Calculated properties

1. the aqueous cleavage of the Si-O bond of Si(CH3)(OH)2-OSi(OH)3 (a cluster model of a low-k organosilicate) by HF2⁻, 3 further explicit waters, etchant at 1 mol/L, associative path: ωB97M-V/SMD//B3LYP-D4 (remark: this method missed its lab check) log10(k_Eyring/s⁻¹) per bond at 25 °C with 1 mol/L etchant 4.4
2. AlBr₂Cl* → AlBr₂* + Cl* on D0₂₃-ZrAl₃(110), Al-terminated: optB88-vdW//rev-vdW-DF2 (remark: the same calculation in rev-vdW-DF2 missed its lab check) activation energy (E_a) relative to the adsorbed reactant state 0.11 eV, transition-state energy relative to the gas-phase reactant -2.19 eV